DFT results

Q: What does DFT-r2SCAN give for intermetallic V2In (I4/mmm, #139)?
A: The density of states N(E) averaged over approximately EF ± 0.2 eV is 0.638 states/eV per atom, the average vF is 3.804 10⁵ m/s, the unscreened plasma energy averaged over polarisation directions is 4.199 eV, the Drude ħω_p (ab-plane component) is 4.907 eV, the bulk resistivity × MFP, directional mean is 12.14 10⁻¹⁶ Ω m² and the in-plane ρλ product is 8.852 10⁻¹⁶ Ω m².

Q: What does DFT-HSE06 give for HfNiGe (P63mc)?
A: The density of states N(E) averaged over approximately EF ± 0.2 eV is 0.180 states/eV per atom.

Q: What does DFT (LDA) give for ordered Sn0.5Ge0.25Si0.25 (P3m1, #156)?
A: The density of states N(E) averaged over approximately EF ± 0.2 eV is 0.140 states/eV per atom.

Task: estimate the DFT-r2SCAN result for intermetallic Co4Ni (Immm, #71).
Answer: density of states N(E) averaged over approximately EF ± 0.2 eV 0.864 states/eV per atom, degree of spin polarisation around EF -68.11 % and maximum atom-resolved spin moment 1.967 Bohr magnetons

Task: estimate the DFT-HSE06 result for intermetallic TiCu4Al3 (P4/mmm, #123).
Answer: density of states N(E) averaged over approximately EF ± 0.2 eV 0.260 states/eV per atom, Hill shear modulus 58.70 GPa, isotropic Young's modulus in the Voigt–Reuss–Hill (VRH) scheme 152.3 GPa, elastic stiffness coefficient c11 247.8 GPa, elastic stiffness coefficient c12 39.41 GPa and elastic stiffness coefficient c13 99.47 GPa

Q: What does DFT (LDA) give for intermetallic Rb2SrIn (P4/mmm, #123) (at the lattice parameters of Ba2SrIn) (remark: doubtful)?
A: The density of states N(E) averaged over approximately EF ± 0.2 eV is 1.152 states/eV per atom and the average vF is 2.629 10⁵ m/s.

Q: What does DFT-HSE06 give for intermetallic TaW4 (I4/m, #87)?
A: The density of states N(E) averaged over approximately EF ± 0.2 eV is 0.295 states/eV per atom.

Task: estimate the DFT-PBEsol result for MgIn2 (R32) (remark: doubtful).
Answer: density of states N(E) averaged over approximately EF ± 0.2 eV 0.388 states/eV per atom

Q: What does rSCAN give for the tantalum tungsten arsenide TaWAs2 (Imm2, #44)?
A: The density of states N(E) averaged over approximately EF ± 0.2 eV is 0.343 states/eV per atom and the average vF is 5.126 10⁵ m/s.

Q: What does HSEsol give for TaSi2C3 (P3m1)?
A: The density of states N(E) averaged over approximately EF ± 0.2 eV is 0.266 states/eV per atom.

Q: What does DFT-r2SCAN give for intermetallic CdAu2Al (P4/mmm, #123)?
A: The density of states N(E) averaged over approximately EF ± 0.2 eV is 0.250 states/eV per atom, the average vF is 12.01 10⁵ m/s, the unscreened plasma energy averaged over polarisation directions is 7.857 eV, the Drude ħω_p (ab-plane component) is 7.962 eV, the intraband plasma frequency ωp (E ∥ c) is 7.643 eV and the bulk resistivity × MFP, directional mean is 10.61 10⁻¹⁶ Ω m².

Task: estimate the DFT-HSE06 result for La2RhPd (Amm2).
Answer: density of states N(E) averaged over approximately EF ± 0.2 eV 0.559 states/eV per atom and average vF 5.065 10⁵ m/s

Task: estimate the DFT-PBEsol result for InGaNAs (Pm).
Answer: density of states N(E) averaged over approximately EF ± 0.2 eV 0.185 states/eV per atom

Task: estimate the DFT (LDA) result for intermetallic Mo2RhAl (Pmmm, #47).
Answer: density of states N(E) averaged over approximately EF ± 0.2 eV 0.579 states/eV per atom and average vF 4.274 10⁵ m/s

Q: What does DFT (LDA) give for NiAs-type SnCu (applied [0001]–[11-20] shear of +4.5%)?
A: The density of states N(E) averaged over approximately EF ± 0.2 eV is 0.325 states/eV per atom, the average vF is 11.48 10⁵ m/s, the strain-induced change in total energy is 6.545 meV atom⁻¹ and the shear stress σs is 2.650 GPa.

Q: What does DFT-PBEsol give for intermetallic MgAg2Cu (I4/mmm, #139) (under biaxial strain of +2.4% in the (110) plane, other dimensions fixed)?
A: The density of states N(E) averaged over approximately EF ± 0.2 eV is 0.301 states/eV per atom, the average vF is 12.02 10⁵ m/s, the strain-induced change in total energy is 11.71 meV atom⁻¹ and the avg. in-plane stress (+ = tension) is 4.718 GPa.